Calculated properties

## bare RuAl(110) surface, C atom (bonded to 3 H and N; one of 4 alike) of intact adsorbed SiH2(NMe2)2, coverage = 1.00/nm2
r2SCAN on r2SCAN+rVV10 geometries results
remark: at best metastable, as a reacted form is lower
Bader charge of C (ground state): 0.30 e
Bader charge of C (with the core hole, counting its charge): -0.80 e
adsorbate's gain of Bader electrons with the core hole (which overstates the charge transfer): 0.50

## 4H-silicon carbide, V_C, 4H polytype, quasicubic carbon site, +2 charge state, without phonon-electron scattering, orientational average
HSE06 (partly with r2SCAN force constants) + T-matrix and Boltzmann transport results
remark: the same calculation in r2SCAN missed its lab check on dopants that give free carriers; the defect's scattering is probably a little low; rough, as it's largely extrapolated to long waves; from a small supercell, whose images affect the defect strongly; a lower structure may have been missed; this charge state may not be the stable one
lattice thermal conductivity at 300 K (1e21 defects/cm³): 77.2 W/(m K)

## reaction Al(CH3CH(CH2)CH3)(CH3CH(CH3)O)* → Al(CH3CH(CH2)CH3)* + CH3CH(CH3)O* on Al-terminated Al3Ti(110)
harmonic transition-state theory on optB88-vdW//rev-vdW-DF2 results
remark: the same calculation in rev-vdW-DF2 missed its lab check on barriers; the saddle has no imaginary mode on a rigid slab
log10 of the forward rate constant in s⁻¹ (200 °C): 4.5
log10 of the forward rate constant in s⁻¹ (300 °C): 5.8
log10 of the forward rate constant in s⁻¹ (400 °C): 6.8
log10 of the backward rate constant in s⁻¹ (300 °C, per site at unit coverages): 9.2

## unsupported 6-cation-layer HfO2 (010) slab cleaved from the antipolar Pbca phase, indices based on a 10.0 × 5.2 × 5.0 Å unit cell, bare surfaces
r2SCAN+rVV10 results
remark: not checked against measurements
spacing between cation layers 1 and 2 (counted from the surface, mean of both faces): 2.498 Å
spacing between cation layers 2 and 3 (counted from the surface, mean of both faces): 2.621 Å
spacing between cation layers 3 and 4 (counted from the surface, mean of both faces): 2.614 Å

## scission of SiHF2* into SiHF* and F* on the (100) face of the δ phase of Ni2Si terminated by Ni (axes b < a < c)
harmonic transition-state theory on RPBE//rev-vdW-DF2 results
log10 of the forward rate constant in s⁻¹ (200 °C): 0.2
log10 of the forward rate constant in s⁻¹ (300 °C): 2.4
log10 of the forward rate constant in s⁻¹ (400 °C): 3.9
log10 of the backward rate constant in s⁻¹ (300 °C, per site at unit coverages): 8.9

## the reaction CH3CH2CHC* → CH3CHCHC* + H* on Co/Si-terminated CoSi(100)
r2SCAN+rVV10//rev-vdW-DF2 results
remark: the same calculation in rev-vdW-DF2 missed its lab check; the slab's lower magnetic state isn't used
activation barrier from the adsorbed reactant: 0.48 eV

## the third intermediate in the aqueous cleavage of the Si-Si bond of SiHF2-SiH3 (a cluster model of silicon) by F⁻, 3 further explicit waters, etchant at 1 mol/L, associative path; at this point: with the bond broken and a new group on the center
B3LYP-D4/C-PCM results
Si-Si distance (bond to the leaving group): 6.101 Å
Si-O distance (new bond): 1.723 Å
angle between the new bond and the bond to the leaving group: 3 degrees

## wurtzite GaN co-doped with Zn (25% of cation sites) and Ti (25% of cation sites), σ = 0, single SQS configuration, Ga24Zn12Ti12N48
r2SCAN+rVV10 results
mean Born effective charge of N (perpendicular to c): -2.80 e
mean Born effective charge of N (along c): -2.95 e

## fluorinated β-Ga2O3(010) with 11.6 F/nm², reaction Ga* + PEt3(g) → Ga(PEt3)* at a top Ga atom (originally bonded to 3 F and 2 O), 1.37 nm² supercell
ωB97M-V//r2SCAN+rVV10 results
remark: not checked against measurements; the surface is metastable, as it has a lower form
reaction energy of the ligand's uptake: -2.57 eV

## CH3CHCHN(CH3)CH3 adsorbed on Al-terminated theta-CuAl2(001)
optB88-vdW//rev-vdW-DF2 results
remark: the same calculation in rev-vdW-DF2 missed its lab check on binding energies
harmonic free energy of adsorption at 10 Pa (200 °C): -0.17 eV
harmonic free energy of adsorption at 10 Pa (300 °C): 0.14 eV
harmonic free energy of adsorption at 10 Pa (400 °C): 0.45 eV

## Ti(CH3NCH2)(N(CH3)2) adsorbed on Si-terminated C54-TiSi2(111)
rev-vdW-DF2 results
remark: this method missed its lab check
formation energy (against Ti(s), CH4(g), NH3(g) and H2(g)): 1.84 eV

## solid Ru(C9H15O2)3 (C9H15O2 has SMILES CCCCC(C(C)=O)=C(C)[O-]), molecular crystal, space group P-1, 2 formula units per primitive cell, hypothetical packing copied from the Co analogue
rev-vdW-DF2 results
density: 1.398 g/cm³

## wurtzite Al0.67Sc0.33N(0001) capacitor with short-circuited Pt(111) electrodes, 8 cation planes thick, ordered alloy with zigzag chains of the rarer cation, fcc Pt strained to fit the film, abrupt single-domain model, with 1/3 N removed and 1/3 O added for each outermost cation at its top interface, polarized away from the top interface
r2SCAN+rVV10 results
remark: not checked against measurements
out-of-plane zero-field polarization of the structure in the film's middle (counted from the layered hexagonal structure): 107.7 μC/cm²
electric displacement field in the film's middle: 108.3 μC/cm²
out-of-plane strain in the film's middle (relative to the bulk at the same in-plane lattice): 0.1 %
mean out-of-plane polar cation-anion offset in the bulk: 0.50 Å

## gas-phase dissociation Ir(hfac)(CO)2⁺ → Ir(hfac)(CO)⁺ + CO, hfac: hexafluoroacetylacetonato
ωB97M-V//ωB97X-D3(BJ) results
remark: not checked against measurements; far from the other functionals
dissociation energy at 0 K: 2.39 eV

## amorphous indium gallium zinc oxide with an atomic ratio of In:Ga:Zn = 5:1:3, Zn atom (with a share of the trapped electrons; neighbours O at 1.95, 1.98 and 2.11 Å; nearest metal Ga at 2.38 Å; 1.71 Å from the defect) at an O vacancy (charge 0; the missing O was bonded to 2 In, 1 Ga and 1 Zn; nearest metals Ga at 1.7 Å, Zn at 1.7 Å, In at 2.5 Å, In at 3.0 Å and Ga at 3.5 Å)
HSE06 on r2SCAN geometries results
remark: such values missed their lab check; a learned potential made the glass
quadrupole coupling C_Q of ⁶⁷Zn: 20.9 MHz
field-gradient asymmetry η: 0.46

## NH2/NH-terminated β-Si3N4(0001) with 6.0 NH2 nm⁻² and 6.0 NH nm⁻², surface N atom (bonded to 2 H, and to C of the adsorbate; accepting an H bond from N; 1.5 Å above the adsorbate-free surface's top heavy atom) beside reacted butanal (turned into C4H10NO (with NH2 from the slab, on Si)), coverage = 0.67/nm2
r2SCAN+rVV10 results
remark: other products may be lower
bond length N-H: 1.02 Å
bond length N-C (to the adsorbate): 1.46 Å
hydrogen-bond length from H to its acceptor (accepted from N): 2.28 Å

## ZB ZnO containing 4.17% calcium (cation basis), σ = 0, single SQS configuration, Zn46Ca2O48
r2SCAN+rVV10 results
effective coordination number of Zn: 4.0
mean bond length of Zn: 1.968 Å
effective coordination number of Ca: 4.0
mean bond length of Ca: 2.189 Å
effective coordination number of O: 3.9
mean bond length of O: 1.972 Å

## isolated system of one neutral sulfur atom and one neutral lutetium atom, for the lowest-energy unrestricted determinant found
scalar-relativistic LDA results
remark: unlike r2SCAN's
net number of unpaired spins (0.25 Å apart): 1
net number of unpaired spins (1.1 Å apart): 1

## the reaction Mo((CH3)3CN)(N(CH3)2)* → Mo(N(CH3)2)* + (CH3)3CN* on Si-terminated Mo5Si3(110)
rev-vdW-DF2 results
remark: this method puts whole depositions too far uphill; a ligand is bound by another atom than usual
reaction energy (each species adsorbed separately): -0.04 eV

## the gas-phase oxidative addition Ru(tmm)(CO)2 + NH3 → RuH(NH2)(tmm)(CO)2, tmm: trimethylenemethane
CCSD(T)//ωB97X-D3(BJ) results
remark: the same calculation in ωB97M-V missed its lab check on activation energies; its basis overbinds saddles with such heavy atoms, so the barrier is probably too low
activation enthalpy at 298 K (from separated reactants, singlet path): 78.5 kJ/mol

## gas-phase silylation Rh(acac)3 + SiH4 → Rh(SiH3)(acac)2 + Hacac, Hacac: acetylacetone (enol), acac: acetylacetonate
r2SCAN-D4//ωB97X-D3(BJ) results
remark: not checked against measurements
reaction enthalpy at 298 K: 12.9 kJ/mol

## anatase TiO2 with 1 B for Ti and 1 interstitial H in 8 formula units, lowest arrangement found, stress-free, space group P1, the ideal anatase cell's axes a ≤ b
LDA results
remark: the same calculation in PBEsol on the r2SCAN+rVV10 structure missed its lab check
optical permittivity along a: 6.06
optical permittivity along b: 6.39
optical permittivity along c: 5.58

## subsurface interstitial H under the Si-terminated NiSi2(111) surface, 2.0 H atoms/nm², most stable site up to 2.58 Å deep
BEEF-vdW on rescaled rev-vdW-DF2 geometries results
remark: the same calculation in rev-vdW-DF2 missed its lab check on pure metals
absorption energy (H taken from gaseous ½ H2, negative if exothermic): 1.20 eV
energy relative to H on the surface: 1.46 eV

## Si(111) with every top Si atom bearing a single F, etch step (*Si)3Si• + COF2(g) → (*Si)3SiF + COF(g) (the dangling bond taking F from COF2), 1.15 nm² supercell
r2SCAN+rVV10 results
remark: this method missed its lab check on barriers; semilocal DFT tends to lower or remove radicals' barriers
activation barrier (from the adsorbed state): 1.21 eV
transition-state energy (relative to the separated reactants): 0.92 eV
reverse barrier (from the adsorbed products): 1.51 eV
overall barrier (largest rise from any state to a later one, desorption included): 1.21 eV

## gas-phase reaction TaF4I → TaF3I + F
PBE0-D3(BJ) results
Ta-F distance to the leaving ligand in the reactant: 1.871 Å
total Wiberg-Mayer bond order to the leaving ligand: 0.81
relaxed force constant of the bond that breaks: 446 N/m
Bader charge on the leaving ligand in the reactant: -0.67 e
electronic dissociation energy to unrelaxed fragments: 625 kJ/mol

## aqueous half-reaction [Cu(C2H6O7P2)(H2O)3] + e⁻ ⇌ [Cu(C2H6O7P2)(H2O)]⁻ + 2 H2O, ligand, in any protonation state: 1-hydroxyethane-1,1-diphosphonate
r2SCAN-D4/SMD//B3LYP-D4 with no outer waters and a literature proton hydration energy results
remark: the same calculation in ωB97M-V/SMD missed its lab check; the method's mean absolute error on like measurements is 0.26 V
standard reduction potential vs SHE: -0.06 V

## otherwise unpassivated GaN(11-20) surface, reaction H2(g) + C2H5* → H* + C2H6(g) (exchange with a surface group; the molecule's H atom bonds to the surface group's C atom, and the rest of the molecule stays on the surface) at a surface Ga atom, H on an adjacent N, 1.14 nm² surface cell
rev-vdW-DF2//r2SCAN+rVV10 results
remark: not checked against measurements
adsorption energy before reaction (negative if bound): -0.10 eV
reaction energy (from the separated reactants to the separated products): -0.07 eV
reaction energy (from the separated reactants to the adsorbed products, before desorption): -0.36 eV
desorption energy of the gaseous product: 0.29 eV

## a-InGaZnO4 (cooling rate 270 K/ps), Zn atom (neighbours O at 1.91, 1.96, 2.00 and 2.08 Å; nearest metal Zn at 2.89 Å; 2.42 Å from the defect) at an O vacancy (charge +2; the missing O was bonded to 1 In, 1 Ga and 2 Zn; nearest metals In at 2.4 Å, Zn at 2.4 Å, Ga at 2.6 Å, Zn at 3.0 Å and Zn at 3.2 Å)
r2SCAN results
remark: such values missed their lab check; a learned potential made the glass
quadrupole coupling C_Q of ⁶⁷Zn: 28.7 MHz
field-gradient asymmetry η: 0.81

## Mo (space group Im-3m), Au on Mo's site
r2SCAN results
remark: the same calculation in PBEsol missed its lab check
isotropic principal value of the elastic dipole (positive if it expands the crystal): 2.5 eV

## clean (110) surface of tungsten, reaction HfCl4 → HfCl3* + Cl* at a full inhibitor layer of 1-hexyne (bound by BuCCH → C6H9* + ½ H2; 5.4 per nm²), surface cell area 1.48 nm²
r2SCAN+rVV10 results
remark: the inhibitors move aside, over an unknown barrier
reacting Hf-Cl distance at the transition state: 2.93 Å
reacting Hf-W distance at the transition state: 3.36 Å
reacting Cl-W distance at the transition state: 2.77 Å

## pristine cobalt (0001) substrate, F atom (in F5Mo; bonded to Mo, and to 2 Co of the surface; one of 2 alike) of the adsorbed product of the step MoF6 → MoF5* + F*, coverage = 1.19/nm2
r2SCAN ΔSCF on r2SCAN+rVV10 geometries results
remark: its lab check passed, but had no case like this; the product may have lower forms
core-level F 1s binding energy (from the Fermi level, calibrated to one measured line): 683.80 eV

## amorphous SiO2 with 4.1×10¹⁴ OH/cm², reaction O-H* + Ru(EtCp)2 → O-Ru(EtCp)* + EtCpH (Ru(EtCp)2 = bis(ethylcyclopentadienyl)ruthenium) at a full inhibitor layer of butyltrihydroxysilane (bound by Si(nBu)(OH)3 + H* → SiC4H11O2* + H2O; 2.8 per nm²), surface cell area 1.45 nm²
optB88-vdW//r2SCAN+rVV10 results
remark: not checked against measurements; one patch of a glass that a learned potential made; the slab has a lower form
reaction energy (from the separated reactants to the adsorbed products): 1.08 eV
reaction energy (from the separated reactants to the separated products): 1.36 eV